Simulation summary

[r2SCAN+SOC] AlMoSb (space group I4mm, no. 107): average DOS within approximately ±0.4 eV of the Fermi level = 0.130 states/eV per atom
[rev-vdW-DF2] SnHf₂STe₅ (space group Cm, no. 8): average DOS within approximately ±0.4 eV of the Fermi level = 0.533 states/eV per atom
[r2SCAN+SOC] MoNbW₈ (space group P-1, no. 2): average DOS within approximately ±0.4 eV of the Fermi level = 0.398 states/eV per atom, formation energy referenced to the I4/m phases of W₄Mo and W₄Nb = -2.665 meV/atom
[SOGGA11] Zn₃VNb₂Ti₆ (space group Cmmm, no. 65), +1.2% isotropic strain within the (001) plane: average DOS within approximately ±0.4 eV of the Fermi level = 1.390 states/eV per atom, energy difference ΔE with respect to the unstrained lattice = 1.329 meV/atom, average in-plane normal stress (+ tensile, − compressive) = 1.313 GPa
[r2SCAN] Ta3Nb5Pt2 (space group Amm2): average DOS within approximately ±0.4 eV of the Fermi level = 0.994 states/eV per atom, frequency of the highest optical mode at Γ in the computed cell = 225.7 cm^-1, formation energy referenced to the Fmmm phases of Nb₄Pt and Ta₄Pt = 3.237 meV/atom
[PBEsol] Zr₂Sc₈CdMg (space group I4/mmm, no. 139), -0.8% isotropic strain within the (110) plane: average DOS within approximately ±0.4 eV of the Fermi level = 1.386 states/eV per atom, energy difference ΔE with respect to the unstrained lattice = 1.191 meV/atom, average in-plane normal stress (+ tensile, − compressive) = -1.065 GPa
[vdW-DF3-opt1] Al₉Mo₂Ti (space group Fmmm, no. 69): average DOS within approximately ±0.4 eV of the Fermi level = 0.384 states/eV per atom
[SG4] Ag4InGaO8 (space group I-4): average DOS within approximately ±0.4 eV of the Fermi level = 0.464 states/eV per atom
[HSE06] MoS2 (space group R-3m): average DOS within approximately ±0.4 eV of the Fermi level = 0.342 states/eV per atom
[r2SCAN] CuSrO₂ (space group Cmmm, no. 65): average DOS within approximately ±0.4 eV of the Fermi level = 0.183 states/eV per atom
[PBEsol+D3] KRbF4 (space group Cmmm) (remark: doubtful: the average over energy may be far from the value at the Fermi level itself, and can even change the other way): average DOS within approximately ±0.4 eV of the Fermi level = 0.892 states/eV per atom
[TM] In6Sb2SeS3 (space group Amm2): average DOS within approximately ±0.4 eV of the Fermi level = 0.318 states/eV per atom